First-principles data

Q: What does HSE06 on r2SCAN geometries give for a Ga atom (bonded to 4 O; 3.72 Å from the defect) at an O vacancy holding one H (charge -1; as H on metal; the missing O was bonded to 2 In and 1 Ga; nearest metals Ga at 1.8 Å, In at 1.8 Å, In at 2.0 Å, Ga at 3.2 Å and Ga at 3.2 Å) in a-InGaZnO (In:Ga:Zn = 1:3:2) (remark: such values missed their lab check; a learned potential made the glass; it may ionize in a larger cell; metals trap two of the electrons, and in HSE06 such forms are almost never as stable as charge +1)?
A: The NQCC C_Q for Ga-71 is -14.7 MHz.

Q: What does r2SCAN with semicore states give for a Ga atom (bonded to 5 O at 1.85 to 2.07 Å) in a-InGaO (In:Ga = 3:1) (undefected host, quenched structure no. 1) (remark: such values missed their lab check; a learned potential made the glass)?
A: The NQCC C_Q for Ga-71 is -17.9 MHz.